| compound | space group | method | density [g/cm³] | mean distance to the nearest neighbour [Å] | mean distance from Mn to its 4 nearest neighbours [Å] | mean distance from Ni to its 4 nearest neighbours [Å] |
|---|---|---|---|---|---|---|
| YMnNiGe2 | F222, No. 22 | PBEsol | 7.144 | 2.519 | 2.379 | 2.379 |